Calculated properties

## Pb1 S3 Zr1 (space group Pnma, no. 62), element: S
r²SCAN, with a core hole results
mean EB(S 2p3/2) with the core hole included: 160.29 eV
site-to-site spread in S 2p3/2 binding energy (max − min): 0.00 eV